With r2SCAN meta-GGA, we obtain for P substituting for C (next to 6 V) in NbVC (space group P3m1) (1 in 12) a ΔE_sub of 0.89 eV.
Calculations on monoclinic Al8Pt4RhIr (space group P2/m, #10) with r2SCAN+SOC yield a computed bandgap energy of 0.00 eV.
With r2SCAN+rVV10, we obtain for Ga-III (space group I4/mmm) a near-Fermi-level density of states (DOS, window half-width ≈ 0.2 eV) of 0.336 states/eV per atom and an average Fermi velocity of 18.34 10⁵ m/s.
With DFT (PBEsol), we obtain for the (110) facet of monoclinic In2PdSc (space group C2/m, #12) (4.5 Å thin film) a surface energy of 1.13 J/m2.